Calculations on a (100)-oriented surface of bcc rubidium (terminated by Rb over Rb) with r2SCAN yield a mean of the two principal surface stresses (tension positive) of 0.1 N/m.
With r²SCAN with HSE06 band edges, we obtain for interstitial O in Y2(CO3)3 (space group I213) (in the growth that favours it most) a ΔEf(q = +2) with the Fermi energy at the VBM of 0.66 eV, a ΔEf(q = +1) with the Fermi energy at the VBM of 0.96 eV, a ΔEf(q = 0) with the Fermi energy at the VBM of 2.78 eV, a ΔEf(q = -1) with the Fermi energy at the VBM of 6.98 eV and a ΔEf(q = -2) with the Fermi energy at the VBM of 10.63 eV.
With r²SCAN with HSE06 band edges, we obtain for the point defect N_i in scandium carbodiimide (Sc2(CN2)3) (space group R-3c, #167) a zero-phonon line (ZPL) for hole capture at q = -3 of 2.64 eV, a Franck-Condon shift dFC for capture of a hole by a center of charge -3 of 0.56 eV, a mean energy of the phonons coupled to hole capture by a centre of charge -3 of 77 meV, a lower bound on the HR factor for hole capture at charge -3 of 7.4, a classical energy barrier for hole capture by multiphonon emission at charge -3 of 1.90 eV and a PL band maximum ħω_max for radiative capture of a VBM hole in charge state -3 of 2.07 eV.
With r²SCAN+rVV10 with HSE06 band edges, we obtain for S on P's site in NaP15 (space group P-1) (site 2i at 0.11 0.91 0.35) an emission linewidth at 300 K for hole capture by the 0 charge state of 0.45 eV.
With r2SCAN, we obtain for the (110) surface of CaNi4Sn2 (space group I4/mcm) (ending in 2 Ca over Sn and, on the other side, ending in Sn over 2 Ni) an average surface energy of the two slab faces of 1.39 J m-2 and an average tensile surface stress (τ11 + τ22)/2 of 0.4 N/m.
With r2SCAN, we obtain for a (101)-oriented surface of zircon-type scandium arsenate (space group I41/amd, #141) (terminated by Sc over 2 O) an ESS − EV (filled surface states) of 0.51 eV and a mean of the two principal surface stresses (tension positive) of 0.3 N/m.
With HSE06, we obtain for interstitial N in InGaN2 (space group I-42d) (remark: further charges may be stable) a trap level Et − Ev (2+/1+) of 0.51 eV and a trap depth Ec − Et (2+/1+) of 0.99 eV.
With DD-RSH-CAM, we obtain for the point defect Zn_Li in Na3As-type lithium phosphide (site 2b at 0 0 0.25) a trap level Et − Ev (1+/0) of 1.65 eV and a donor ionization energy (1+/0) of 0.04 eV.